* rock-salt MgSe [Fm-3m], (110) surface, 5.8 Å film: GGA-PBE ionization potential 4.55 eV
* NaCl-type strontium telluride, (110) face, 4.7 Å film: GGA-PBEsol ionization potential 4.64 eV
* L12 Ni₃Pt, V_{Ni}[0] center, 32-atom cell, Pt-rich: PET-OMat-S (machine-learned potential) formation energy 1.26 eV
* monoclinic Hf₂TiSe₆ [C2/m]: optB88-vdW (remark: doubtful: so small a gap may close between the k-points) computed band gap 0.05 eV